| crystal | symmetry | case | method | volume [Å³/atom] |
|---|---|---|---|---|
| Cu2HgSnS4 | I-42m | -3% uniaxial strain along [100] | DFT-PBEsol | 20.9 |
| CaLaGaGe | Amm2 | - | DFT-HSE06 | 26.6 |